{"compound": "lanthanum lead iodide La2PbI2", "space_group": "R-3m, rhombohedral", "system": "-1% equibiaxial strain in (001)", "method": "HSE06+D3", "volume [Å³ per atom]": 40.4}